{"compound": "Si2N2O", "space_group": "Cmc21", "system": "Al on Si's site next to N on O's site, charge 0, spin 1, about C1 symmetry", "method": "PBEsol on HSE06 geometries", "N↑ − N↓ summed over all Al atoms [electrons]": 0.00, "N↑ − N↓ summed over all N atoms [electrons]": 1.93, "N↑ − N↓ summed over all O atoms [electrons]": 0.04, "N↑ − N↓ summed over all Si atoms [electrons]": 0.03}
{"compound": "AlN", "system": "Al-site Co (CoAl), charge state -1, total spin 3/2, approximate point group C3v", "method": "DD-PBE0 on HSE06 geometries", "N↑ − N↓ summed over all Al atoms [electrons]": 0.07, "N↑ − N↓ summed over all Co atoms [electrons]": 2.64, "N↑ − N↓ summed over all N atoms [electrons]": 0.29}
{"compound": "α-Al2O3", "space_group": "R-3c", "system": "F on O's site next to Hf on Al's site, charge -1, spin 1/2, about C1 symmetry", "method": "r2SCAN on HSE06 geometries", "N↑ − N↓ summed over all Al atoms [electrons]": 0.21, "N↑ − N↓ summed over all F atoms [electrons]": 0.07, "N↑ − N↓ summed over all Hf atoms [electrons]": 0.50, "N↑ − N↓ summed over all O atoms [electrons]": 0.23}
{"compound": "polar orthorhombic HfO2", "space_group": "Pca21, No. 29", "system": "complex of a H interstitial and Hf-site Al (H(i)–Al(Hf)), q = +1, S = 1/2, approximately C1 symmetry", "method": "HSE06", "remark": "a lower, rearranged state exists; the electron may be partly the host's own", "N↑ − N↓ summed over all Al atoms [electrons]": 0.00, "N↑ − N↓ summed over all H atoms [electrons]": 0.00, "N↑ − N↓ summed over all Hf atoms [electrons]": -0.03, "N↑ − N↓ summed over all O atoms [electrons]": 1.03}